According to HSE06, monoclinic Na₂Y₃AgSe₆ [C2/m, No. 12] has a calculated energy gap of 2.58 eV. According to r2SCAN, CoGeTe3 [R-3] has an electronic band gap at the r2SCAN level without SOC of 0.30 eV.